DFT results

* silanol-terminated SiO2 (α-cristobalite, (101) face) with 4.9 single ≡Si–OH sites per nm², O atom (in CoHO2; bonded to H and O) of the adsorbed product of the step O-Co(C5H5)* + H2O2 → O-Co(OOH)* + CpH (earlier: CoCp2 binds at O-H and loses Cp as CpH), areal coverage of 0.61 per square nanometer: PBEsol ΔSCF on r²SCAN+rVV10 geometries (remark: its lab check passed, but had no case like this; the product may have lower forms) O 1s core-level binding energy (CLBE, from the surface's pre-adsorption vacuum level, aligned to one measured peak) 538.29 eV, binding energy offset of the oxygen 1s photoemission peak from the substrate's own peak 0.35 eV
* bare monoclinic ZrO2(-111), surface O atom (bonded to 2 Zr, and to C of the adsorbate; level with the adsorbate-free surface's top heavy atom) beside intact adsorbed acetone, coverage 0.75 per nm²: PBEsol ΔSCF on r²SCAN+rVV10 geometries (remark: its lab check passed, but had no case like this; a bond of the surface opens) O 1s core-level binding energy (CLBE, from the surface's pre-adsorption vacuum level, aligned to one measured peak) 536.41 eV, binding energy offset of the oxygen 1s photoemission peak from the substrate's own peak 1.07 eV
* Al2O3(1-102) (α phase, clean surface), surface O atom (bonded to H and 3 Al; donating an H bond to Br; 0.1 Å above the adsorbate-free surface's top heavy atom) beside reacted HBr (split into Br (on Al) and H (on O)), areal coverage of 0.82 per square nanometer: HSE06 ΔSCF on r²SCAN+rVV10 geometries (remark: its lab check passed, but had no case like this; other products may be lower) O 1s core-level binding energy (CLBE, from the surface's pre-adsorption vacuum level, aligned to one measured peak) 537.63 eV, binding energy offset of the oxygen 1s photoemission peak from the substrate's own peak 1.72 eV
* bare w-ZnO(10-10), surface O atom (bonded to H and 3 Zn; level with the adsorbate-free surface's top heavy atom) beside reacted H2S (split into SH (on Zn) and H (on O)), areal coverage of 0.75 per square nanometer: HSE06 ΔSCF on r²SCAN+rVV10 geometries (remark: its lab check passed, but had no case like this; other products may be lower) O 1s core-level binding energy (CLBE, from the surface's pre-adsorption vacuum level, aligned to one measured peak) 537.57 eV, binding energy offset of the oxygen 1s photoemission peak from the substrate's own peak 2.19 eV
* clean m-HfO2(-111), surface O atom (bonded to 3 Hf, and to Nb of the adsorbate; 0.4 Å below the adsorbate-free surface's top heavy atom) beside reacted NbCl5 (split into Cl4Nb (on Hf and O) and Cl (on Hf)), areal coverage of 0.76 per square nanometer: r²SCAN ΔSCF on r²SCAN+rVV10 geometries (remark: its lab check passed, but had no case like this; other products may be lower) O 1s core-level binding energy (CLBE, from the surface's pre-adsorption vacuum level, aligned to one measured peak) 535.90 eV, binding energy offset of the oxygen 1s photoemission peak from the substrate's own peak 0.41 eV, O 1s BE shift from the substrate line (initial-state part only) 0.51 eV, relaxation contribution to the O 1s chemical shift with respect to the substrate peak -0.10 eV
* hydroxylated (0001) slab of hexagonal La2O3 (OH coverage: 10.0 nm⁻²), O atom (in CHO2; bonded to C; accepting an H bond from O) of reacted HCOOH (split into CHO2 (on La) and H (on O)), areal coverage of 0.83 per square nanometer: HSE06 ΔSCF on r²SCAN+rVV10 geometries (remark: its lab check passed, but had no case like this; one of several forms of this termination; the surface is metastable, as it has a lower form; other products may be lower; a little less sure, as it converged slowly) O 1s core-level binding energy (CLBE, from the surface's pre-adsorption vacuum level, aligned to one measured peak) 535.08 eV